With HSE06 hybrid DFT, we obtain for tetragonal Hf$_{3}$GeO$_{8}$ [I$\bar{4}$2m] a calculated band gap of 6.37 eV.

Calculations on monoclinic YS$_{2}$ [P2$_{1}$/c] with r2SCAN meta-GGA yield a bulk modulus of 85 GPa.

Calculations on monoclinic La$_{4}$IrO$_{7}$ [C2/m] (gap: HSE06) with an index that was given by hand (remark: with an index that was given by hand) yield a mask's difference in best focus between two pitches of 11.3 nm, a thickness for an optical density of 3 at 193 nm of 93 nm, a contrast of the mask's dense lines of 100 %, a film's refractive index n at 193 nm of 3.65 and a film's extinction coefficient k at 193 nm of 1.05.

With r2SCAN+rVV10, we obtain for orthorhombic Cu$_{2}$MgIn$_{2}$S$_{5}$ [C222$_{1}$] a net moment of 0.00 μB/atom.

Calculations on orthorhombic LiBa$_{2}$Sn$_{6}$ [Cmmm] with r2SCAN meta-GGA yield a net moment of 0.00 μB/atom.

Calculations on the (010) surface of FePt5 [Cmmm] with r2SCAN meta-GGA yield a work function of 5.36 eV.

Calculations on RbAlSi3O8 [P-1] with r2SCAN meta-GGA yield a density-of-states mass of the electrons of 0.49 mₑ, a density-of-states mass of the holes of 9.50 mₑ, an electrons' least distance to the next band, among the states near their edge of 2.40 eV, an electron mass in the lightest direction of 0.49 mₑ, an electron mass in the heaviest direction of 0.50 mₑ and a distance from the electrons' edge to the other spin's of 0.00 eV.

Calculations on Zr2TlC [P63/mmc] with DFT (PBEsol) yield a phonon-limited resistivity at 300 K along the best direction, with spin-orbit coupling of 12.14 μΩ cm, a ratio of the highest to the lowest resistivity by direction, with spin-orbit coupling of 7.00, a phonon-limited resistivity at 77 K by Ziman's formula, with spin-orbit coupling of 2.39 μΩ cm, a rise of the phonon-limited resistivity with temperature at 300 K, with spin-orbit coupling of 0.392 % per K, a Drude lifetime of the electrons at 300 K, with spin-orbit coupling of 21.7 fs and a plasma energy in PBEsol, with spin-orbit coupling of 3.64 eV.

With r2SCAN meta-GGA, we obtain for triclinic Ni$_{7}$PtSi$_{8}$ [P$\bar{1}$] a bulk modulus of 182 GPa.

Calculations on Li2TiTeO6 [P2/c] with r2SCAN with independent particles and HSE06's gap, at long wavelengths yield a long-wave birefringence by independent particles of 0.159 and a long-wave refractive index by independent particles of 1.97.

With Boltzmann equation in r2SCAN, we obtain for orthorhombic Rb$_{2}$AuI$_{4}$ [Pbam] (temperature: 300) a mean width of the phonons, as a share of their frequency, in r2SCAN at 300 K of 36.7 %.

With r2SCAN meta-GGA, we obtain for the (11$\bar{2}$0) surface plane of rhombohedral Sc$_{2}$RuZn$_{3}$ [R$\bar{3}$m] a surface energy of 1.63 J/m2.

With r2SCAN+U, we obtain for trigonal NaTlNiF$_{6}$ [P$\bar{3}$1c] (remark: the magnetic order is undecided) a largest atomic moment of 1.75 μB, a magnetisation of 0.19 T and a lead of parallel spins over the best other order of 0.0 meV per magnetic atom.

Calculations on the (20$\bar{2}$1) surface plane of hexagonal CaAu$_{2}$Zn$_{3}$ [P6/mmm] with r2SCAN meta-GGA yield a work function of 3.76 eV.

Calculations on inverse spinel NiFe$_{2}$O$_{4}$ [Imma] with HSE06 hybrid DFT (remark: without scattering by spins) yield a lattice thermal conductivity along a at 300 K by the Boltzmann equation in HSE06 of 28.32 W/(m K), a lattice thermal conductivity along b at 300 K by the Boltzmann equation in HSE06 of 27.64 W/(m K), a lattice thermal conductivity along c at 300 K by the Boltzmann equation in HSE06 of 26.58 W/(m K), a mean lattice thermal conductivity with one isotope of each element at 300 K by the Boltzmann equation in HSE06 of 27.75 W/(m K) and a lattice thermal conductivity in its best direction at 300 K by the Boltzmann equation in HSE06 of 28.32 W/(m K). Measurements on NiFe2O4 (inverse spinel, Fd-3m) find a thermal conductivity of 3.8 W/(m K) (298 K, approximate value).

Calculations on monoclinic Cu$_{2}$ZnSiSe$_{3}$S [Cm] with r2SCANh yield a volume of 20.3 Å³/atom.

With r2SCANh, we obtain for trigonal Sr$_{5}$Nb$_{4}$O$_{15}$ [P$\bar{3}$c1] (remark: without LO-TO splitting) a top optical phonon of 867 cm-1.

With G₀W₀@r2SCAN, we obtain for hexagonal Zr$_{3}$Nb$_{2}$Ge$_{3}$ [P6$_{3}$/mcm] a lifetime of electrons at 2 eV by G0W0 of 6.3 fs, an inelastic mean free path of electrons at 2 eV by G0W0 of 1.8 nm, an inelastic mean free path of electrons at 5 eV by G0W0 of 0.5 nm, a lifetime of holes at 2 eV by G0W0 of 7.2 fs and an inelastic mean free path of holes at 2 eV by G0W0 of 1.4 nm.

With perturbation theory (r2SCAN), we obtain for BiInTe [Pnma] an electronic permittivity, as AMSET was given it of 14.5.

With r2SCAN meta-GGA, we obtain for Ta4Ir5 [Immm] a density of 19.68 g/cm³, an energy above competing phases of 29 meV/atom, a cohesive energy of 8.14 eV/atom and a states at Fermi level of 0.40 per eV per atom.

With r2SCAN+rVV10, we obtain for the (010) surface of PdGe2 [Pnnm] a surface energy of 1.16 J/m2.

Calculations on hexagonal KLiS [P6$_{3}$/mmc] with r2SCAN+rVV10 yield a volume of 22.4 Å³/atom.

With Boltzmann equation in the hybrid HSE06, we obtain for monoclinic In$_{3}$AsP$_{2}$ [Cc] a ratio of the best direction's lattice thermal conductivity to the worst's at 300 K by the Boltzmann equation in HSE06 of 1.12, a lattice thermal conductivity in its worst direction at 300 K by the Boltzmann equation in HSE06 of 37.02 W/(m K), a mean width of the phonons, as a share of their frequency, in HSE06 at 300 K of 0.7 % and a mean lattice thermal conductivity in HSE06 at 300 K of 38.93 W/(m K).

Calculations on the (01$\bar{1}$8) surface plane of rhombohedral MgZnTeS [R3m] with r2SCAN+rVV10 yield a surface energy of 0.53 J/m2.